Calculated properties

[rev-vdW-DF2] CH3 on CH3-precovered Mo(321) (precoverage 7.2 nm⁻²), periodic surface cell of 1.11 square nanometres (remark: the search may have missed a lower arrangement of the layer): q_Bader(ads) = -0.47 e, adsorbate-induced work function change = -0.09 eV, highest harmonic vibrational frequency of the adsorbate = 2983 cm-1
[rev-vdW-DF2] NH2 adsorbed on the Ru/Si-terminated (110) facet of RuSi with CsCl-type structure at an Si precoverage of 14.4 per nm², periodic surface cell of 0.97 square nanometres (remark: the surface itself rearranges): q_Bader(ads) = -0.75 e, adsorbate-induced work function change = -0.35 eV, highest harmonic vibrational frequency of the adsorbate = 3560 cm-1
[rev-vdW-DF2] N2 adsorbed on Ru(0001) precovered with 2.9 tmm per nm², 1.02 nm² cell, tmm: trimethylenemethane: q_Bader(ads) = -0.36 e, adsorbate-induced work function change = 0.26 eV, highest harmonic vibrational frequency of the adsorbate = 2034 cm-1
[rev-vdW-DF2] NH2NH on the (111) surface of iridium precovered with 2.9 PF3 species per nm², periodic surface cell of 1.03 square nanometres: q_Bader(ads) = -0.08 e, adsorbate-induced work function change = -0.71 eV, highest harmonic vibrational frequency of the adsorbate = 3363 cm-1
[rev-vdW-DF2] AlH(CH3) adsorbed on Al-terminated Al3Ta(110) precovered with 7.2 Br per nm², 1.4 nm² cell (remark: the surface itself rearranges; an adsorbed state may be short-lived; the layer has a lower arrangement that the search missed; may include a further rebuilding of the surface): q_Bader(ads) = 0.88 e, adsorbate-induced work function change = -0.39 eV, highest harmonic vibrational frequency of the adsorbate = 3047 cm-1
[rev-vdW-DF2] Al(CH3)2 adsorbed on Al/Sc-terminated Al3Sc(111) precovered with 2.5 (MeCp) per nm², periodic surface cell of 2.03 square nanometres (remark: the surface itself rearranges; may include a further rebuilding of the surface): q_Bader(ads) = -0.23 e, adsorbate-induced work function change = -0.01 eV, highest harmonic vibrational frequency of the adsorbate = 3007 cm-1
[rev-vdW-DF2] SiH3N(CH3)2 adsorbed on Si-terminated RhSi(011) (MnP type, axes b < a < c) carrying 10.1 preadsorbed F per nm², periodic surface cell of 1.58 square nanometres (remark: the surface itself rearranges; the layer rearranges into a lower form than its reference; it may split as it lands; the layer has a lower arrangement that the search missed; may include a further rebuilding of the surface): q_Bader(ads) = 0.40 e, adsorbate-induced work function change = -1.00 eV, highest harmonic vibrational frequency of the adsorbate = 3050 cm-1
[rev-vdW-DF2] Ti(N(CH3)2)3Cp adsorbed on Si-terminated C54-TiSi2(111) precovered with 7.7 CH3 per nm², periodic surface cell of 1.82 square nanometres: q_Bader(ads) = -0.01 e, adsorbate-induced work function change = -0.08 eV, highest harmonic vibrational frequency of the adsorbate = 3162 cm-1
[rev-vdW-DF2] Co(iPr-amd)2 adsorbed on Si-terminated CoSi2(111) precovered with 4.0 CH3 per nm², 1.49 nm² cell, iPr-amd: N,N'-diisopropylacetamidinate: q_Bader(ads) = 0.18 e, adsorbate-induced work function change = -0.78 eV, highest harmonic vibrational frequency of the adsorbate = 3071 cm-1
[rev-vdW-DF2] adsorbed RuH2(PF3)4 on the aluminum-terminated (100) surface of RuAl already bearing 1.9 CH3CH(CH2)CH3 per square nanometer, periodic surface cell of 1.61 square nanometres (remark: an adsorbed state may be short-lived): q_Bader(ads) = -0.29 e, adsorbate-induced work function change = -0.12 eV, highest harmonic vibrational frequency of the adsorbate = 1928 cm-1
[rev-vdW-DF2] SiH3 on the Si-terminated (110) surface of Mo3Si precovered with 7.4 Br/nm², periodic surface cell of 1.35 square nanometres (remark: the layer rearranges into a higher form than its reference, and a lower one may exist; an adsorbed state may be short-lived): q_Bader(ads) = 0.03 e, adsorbate-induced work function change = -0.04 eV, highest harmonic vibrational frequency of the adsorbate = 2209 cm-1
[rev-vdW-DF2] adsorbed SiH2Cl on the silicon-terminated (10-12) surface of NbSi2 already bearing 7.8 CH3 per square nanometer, periodic surface cell of 1.53 square nanometres (remark: the surface itself rearranges; the layer rearranges into a higher form than its reference, and a lower one may exist; may include a further rebuilding of the surface): q_Bader(ads) = -0.61 e, adsorbate-induced work function change = 0.22 eV, highest harmonic vibrational frequency of the adsorbate = 2097 cm-1
[rev-vdW-DF2] adsorbed Si2H6 on the silicon-terminated (10-12) surface of TaSi2 already bearing 7.9 CH3 per square nanometer, periodic surface cell of 1.53 square nanometres (remark: the surface itself rearranges; an adsorbed state may be short-lived; it may split as it lands; the layer has a lower arrangement that the search missed): q_Bader(ads) = 0.00 e, adsorbate-induced work function change = 0.04 eV, highest harmonic vibrational frequency of the adsorbate = 2167 cm-1
[r2SCAN+rVV10] CF4/hexagonal La2O3(0001) (clean), intact molecule, surface coverage 0.83 nm^-2: total Bader charge summed over the adsorbate atoms, net of nuclear charge = -0.03 e, E_vac(after adsorption) − E_vac(before adsorption) = -0.10 eV
[r2SCAN+rVV10] MeOH adsorbed on α-quartz SiO2(10-10) with 7.6 vicinal silanols per nm², intact molecule, surface coverage 0.76 nm^-2: total Bader charge summed over the adsorbate atoms, net of nuclear charge = 0.04 e, E_vac(after adsorption) − E_vac(before adsorption) = -0.24 eV
[rev-vdW-DF2] Ni(cyclo[C(CHCH3)CHCHCHCH]) adsorbed on Ni-terminated δ-Ni2Si(100) (axes b < a < c) precovered with 15.3 Si per nm², 1.05 nm² cell: q_Bader(ads) = -0.94 e, adsorbate-induced work function change = -0.63 eV, highest harmonic vibrational frequency of the adsorbate = 3150 cm-1
[r2SCAN+rVV10] SiHCl3/H:4H-SiC(0001), with each top-layer Si bonded to a single H, intact molecule, surface coverage 1.02 nm^-2: total Bader charge summed over the adsorbate atoms, net of nuclear charge = -0.01 e, E_vac(after adsorption) − E_vac(before adsorption) = -0.29 eV
[rev-vdW-DF2] AlCpI adsorbed on Al/Cu-terminated θ-CuAl2(101) (remark: some starts fell apart, so it may be short-lived): q_Bader(ads) = 0.11 e, work function change upon adsorption at one adsorbate per 1.41 nm² = -0.39 eV, highest harmonic vibrational frequency of the adsorbate = 3133 cm-1
[rev-vdW-DF2] SiH3 adsorbed on Si-terminated tetragonal WSi2(112) precovered with 4.8 CH3 per nm², periodic surface cell of 1.24 square nanometres: q_Bader(ads) = -0.17 e, adsorbate-induced work function change = 0.16 eV, highest harmonic vibrational frequency of the adsorbate = 2093 cm-1
[rev-vdW-DF2] Rh(acac)(cod) adsorbed on Rh(111) precovered with 4.5 C2H5 per nm², 1.57 nm² cell, acac: acetylacetonate, cod: 1,5-cyclooctadiene: q_Bader(ads) = 0.01 e, adsorbate-induced work function change = -0.16 eV, highest harmonic vibrational frequency of the adsorbate = 3101 cm-1
[rev-vdW-DF2] RhF6 adsorbed on the C2H5-precovered (4.0 nm⁻²), Al/Rh-terminated RhAl(110) surface, periodic surface cell of 1.01 square nanometres (remark: the layer rearranges into a higher form than its reference, and a lower one may exist; an adsorbed state may be short-lived; it may split as it lands): q_Bader(ads) = -2.53 e, adsorbate-induced work function change = 1.57 eV, highest harmonic vibrational frequency of the adsorbate = 603 cm-1
[rev-vdW-DF2] Al(N(CH3)2)3Cl adsorbed on Al/Cu-terminated η2-CuAl(001) (axes b < c < a): q_Bader(ads) = -1.10 e, work function change upon adsorption at one adsorbate per 1.48 nm² = -0.47 eV, highest harmonic vibrational frequency of the adsorbate = 3062 cm-1
[r2SCAN+rVV10] pyrrole adsorbed on bare monoclinic ZrO2(-111), coverage 0.75 per nm², intact: total Bader charge summed over the adsorbate atoms, net of nuclear charge = 0.06 e, E_vac(after adsorption) − E_vac(before adsorption) = -0.29 eV
[r2SCAN+rVV10] GaMe3 adsorbed on hydroxylated MgO(111), with 13.1 bridging OH per nm², intact molecule, surface coverage 1.09 nm^-2: total Bader charge summed over the adsorbate atoms, net of nuclear charge = -0.09 e, E_vac(after adsorption) − E_vac(before adsorption) = 1.60 eV